LDA gives wurtzite AlN (P63mc) (-1.6% biaxial strain in the (0001) plane) a relative change in the (0001) interplanar spacing of 0.959 %.

PBE predicts that Ge2 Si1 Sn1 (P3m1) (-1.6% (0001) biaxial strain) has a relative change in the (0001) interplanar spacing of 0.647 %.

r2SCAN predicts that PZT 50/50 (Pb2ZrTiO6) (R3m) (-1% (0001) biaxial strain) has a relative change in the (0001) interplanar spacing of 0.727 %.

r2SCAN predicts that Al3 Zr4 (P6/mmm) (+2.4% (0001) biaxial strain) has a relative change in the (0001) interplanar spacing of -1.234 %.

PBE+D3(BJ) gives SbTaSe4 (P-6m2) (-2% biaxial strain in the (0001) plane) a relative change in the (0001) interplanar spacing of 0.787 %.

PBE+D3(BJ) predicts that TiSnS4 (P3m1) (-2% biaxial strain in the (0001) plane) has a relative change in the (0001) interplanar spacing of 1.116 %.

PBE gives C2 Si1 Sn1 (P63mc) (-1.6% (0001) biaxial strain) a relative change in the (0001) interplanar spacing of 0.448 %.

PBEsol predicts that B3 P1 Sb2 (P3m1) (+1% (0001) biaxial strain) has a relative change in the (0001) interplanar spacing of -0.282 %.